r2SCAN+rVV10 gives a free-standing (110) film of 4 cation layers cut from non-polar orthorhombic (Pbcn) ZrO2 (indexed on a 5.0 × 5.6 × 5.2 Å cell, with 3 H2O taken up on each face per 39 Å² cell) (remark: not checked against measurements; the Pbcn crystal isn't quite a minimum; it may have no barrier to the lower form; only metastable) a mean Bader charge of the cations in cation layer 1, counted inward from the surface and averaged over the two faces of 2.69 e and a mean Bader charge of the cations in cation layer 2, counted inward from the surface and averaged over the two faces of 2.68 e.
r2SCAN+rVV10 predicts that a free-standing (201) film of 7 cation layers cut from antipolar orthorhombic (Pbca) Hf0.5Zr0.5O2 (indexed on a 10.0 × 5.2 × 5.1 Å cell, Hf and Zr in alternate planes, bare) (remark: not checked against measurements) has a mean Bader charge of the cations in cation layer 1 from the higher-vacuum-level face of 2.59 e, a mean Bader charge of the cations in cation layer 2 from the higher-vacuum-level face of 2.65 e, a mean Bader charge of the cations in cation layer 3 from the higher-vacuum-level face of 2.67 e, a mean Bader charge of the cations in cation layer 4 from the higher-vacuum-level face of 2.67 e, a mean Bader charge of the cations in cation layer 5 from the higher-vacuum-level face of 2.66 e and a mean Bader charge of the cations in cation layer 6 from the higher-vacuum-level face of 2.66 e.
r2SCAN+rVV10 predicts that a free-standing (101) film of 8 cation layers cut from polar orthorhombic (Pca21) HfO2 (polar axis c, with 1 × (O replaced by 2 Cl) on each face per 36 Å² cell, faces named by its polarization as cut) (remark: not checked against measurements; the film left that phase as it relaxed, and what it became depends on the search) has a mean cation q$_{Bader}$ (cation layer 1 from the +P face) of 2.59 e, a mean cation q$_{Bader}$ (cation layer 2 from the +P face) of 2.64 e, a mean cation q$_{Bader}$ (cation layer 3 from the +P face) of 2.66 e, a mean cation q$_{Bader}$ (cation layer 4 from the +P face) of 2.66 e, a mean cation q$_{Bader}$ (cation layer 5 from the +P face) of 2.66 e and a mean cation q$_{Bader}$ (cation layer 6 from the +P face) of 2.66 e.
r2SCAN+rVV10 predicts that a substrate-free ultrathin film of anatase-type TiO$_{2}$ (parent space group I41/amd, (101) orientation, 4 cation layers) (pristine surface) (remark: not checked against measurements) has a mean Bader charge of the cations in cation layer 1, counted inward from the surface and averaged over the two faces of 2.30 e and a mean Bader charge of the cations in cation layer 2, counted inward from the surface and averaged over the two faces of 2.35 e.